DFT results

| compound | symmetry | system | method | result |
|---|---|---|---|---|
| Zr₃In₂Ga | P4/mmm | -1.5% strain applied along the [100] axis | PET-OMat-S (machine-learned potential) | total energy per atom referenced to zero strain 1.790 meV per atom; longitudinal stress in uniaxial tension (+) or compression (−) -1.860 GPa |
| CdHg₃S₄ | P4̄3m | (110) in-plane biaxial strain of +3% | TM | total energy per atom referenced to zero strain 9.066 meV per atom; average in-plane stress (σxx + σyy)/2 (tensile > 0) 2.044 GPa |
| PtO2 | Pa-3 | -2.4% biaxial strain in the (111) plane | mBEEF | total energy per atom referenced to zero strain 23.53 meV per atom; average in-plane stress (σxx + σyy)/2 (tensile > 0) -16.06 GPa |
| TaRu₈ | I4/mmm | uniaxial ε_[001] = +1%, ε⊥ = 0 | GFN1-xTB (tight binding) | total energy per atom referenced to zero strain 2.155 meV per atom; longitudinal stress in uniaxial tension (+) or compression (−) 3.549 GPa |